Neutral helium in an interstitial position (He(i)) in monoclinic Cd3AsI3 (#6) (28-atom simulation cell, with respect to the elemental phases) was studied in GGA-PBEsol, where its formation energy equals 0.17 eV.